excess Ag atom in non-crystalline Na2Si2O5, mean over cells' lowest sites by PBEsol on r2SCAN geometries (remark: not checked against measurements; a learned potential made the glass) → (+/-) level relative to the valence band maximum 2.89 eV
system of one F atom and an unsupported graphene layer with one vacant C site by RPBE-D3(0) on r2SCAN+rVV10 geometries (remark: r2SCAN+rVV10 missed the one such barrier measured; partly strain, at r2SCAN+rVV10's lattice constant) → ETS for permeation (relative to the free atom) -1.31 eV, energy relative to ½ F2 (at the transition state for passing through) -0.33 eV
the gas-phase dissociative ionization e⁻ + Ga(OAc)3 → Ga(OAc)2 + OAc⁺ (rearranged) + 2 e⁻ by r2SCAN-D4//ωB97X-D3(BJ) (remark: not checked against measurements) → thermodynamic threshold energy at 0 K 12.26 eV
diamond cubic Si (Fd-3m), Sc_Si, net spin 1 μB at charge 0 and 0 μB at charge -1 by DFT-HSE06 → generalized coordinate change ΔQ, charge states 0/-1 3.70 amu^½ Å, largest shift in atomic position between the relaxed 0 and -1 charge states 0.43 angstrom
amorphous SiO2 with 4.1×10¹⁴ OH/cm², reaction [C2H3O2]* + HfCpCl3 → Cl* + [C2H3O2]Hf(C5H5)Cl2 (HfCpCl3 = trichloro(cyclopentadienyl)hafnium) at a full inhibitor layer of acetic acid (bound by AcOH + OH* → C2H3O2* + H2O; 3.4 per nm²), 1.45 nm² cell by optB88-vdW//r2SCAN+rVV10 (remark: not checked against measurements; one patch of a glass that a learned potential made; the slab has a lower form) → reaction energy from the separated reactants to the adsorbed products -0.93 eV, ΔE_rxn (separated reactants → separated products) 0.36 eV
non-crystalline In–Ga–Zn oxide with [In]:[Ga]:[Zn] = 5:1:6, O atom (of a hydroxyl; neighbours Zn at 1.90 Å (which has 4 O), In at 2.34 Å (4 O); H at 0.971 Å; 0.97 Å from the defect) at interstitial H (charge -1; as a hydroxyl; nearest metals Zn at 2.3 Å, Zn at 2.4 Å, In at 2.7 Å, In at 2.7 Å and In at 3.1 Å) by LAK on r2SCAN geometries (remark: such values missed their lab check; a learned potential made the glass; metals trap two of the electrons, and in HSE06 such forms are almost never as stable as charge +1; includes a lasting rearrangement of the glass; the sign means little, as η is near 1) → ¹⁷O quadrupole coupling C_Q (eQV_zz/h) -6.60 MHz, EFG tensor asymmetry 0.89
amorphous In-Ga-Zn oxide (In:Ga:Zn = 2:3:1), O atom (bonded to 1 In, 1 Ga and 1 Zn; 3.05 Å from the defect) at an O vacancy (charge +2; the missing O was bonded to 2 In, 1 Ga and 1 Zn; nearest metals Ga at 1.7 Å, Zn at 2.1 Å, In at 2.4 Å, In at 2.5 Å and In at 3.5 Å) by LAK on r2SCAN geometries (remark: such values missed their lab check; a learned potential made the glass; includes a lasting rearrangement of the glass) → ¹⁷O quadrupole coupling C_Q (eQV_zz/h) 4.66 MHz
gaseous Rh(allyl)2⁺, singlet, cation of: bis(allyl)rhodium by ωB97X-D3(BJ) → Rh Hirshfeld charge 0.48 e, Hirshfeld charge on each allyl ligand 0.26 e
the transition state in the aqueous cleavage of the Al-O bond of Al(OH)2(H2O)-OSi(OH)3 (a cluster model of a silicate of Al) by acid hydrolysis with H3O⁺, 3 further explicit waters, etchant at 1 mol/L, hydrolysis; at this point: Al-O breaks by ωB97M-V/SMD//B3LYP-D4 → Wiberg index of the scissile Al–O bond to the leaving group 0.12, IAO net charge q(Al) of the central atom 1.57 e, IAO charge on the leaving O -0.86 e
gas-phase reaction Al(SiCl3)Cl2 → AlCl2 + SiCl3 by a collision-limit estimate on r2SCAN-D4//PBE0-D3(BJ) (remark: not checked against measurements) → log10 of the upper limit to the high-pressure-limit rate constant (s⁻¹) at 200 °C -10.8, log10 of the upper limit to the high-pressure-limit rate constant (s⁻¹) at 300 °C -5.7, log10 of the upper limit to the high-pressure-limit rate constant (s⁻¹) at 400 °C -2.1
first intermediate in the aqueous cleavage of the Sn-O bond of Sn(CH3)(OH)2-OSn(OH)2CH3 (a cluster model of a tin-oxo resist) by H2O2 (keeping its O-O bond), 3 further explicit waters, etchant at 1 mol/L, a path on which the metal first binds the new group; at this point: with the bond whole and a new group other than water on the metal by B3LYP-D4/C-PCM → interatomic distance r(Sn-O) for the bond to the departing group 2.004 angstrom
β-Si3N4(0001) functionalized with NH2 at 6.0/nm² and NH at 6.0/nm², band of the symmetric N-H stretch of weakly hydrogen-bonded NH2 bonded to Si (5 modes per cell) at the reacting site before the step N-H* + Hf(NMe2)4 → N-Hf(NMe2)3* + HNMe2, 1.5 nm² cell by r2SCAN+rVV10 (remark: not checked against measurements) → out-of-plane IR intensity per cell 0.0 km/mol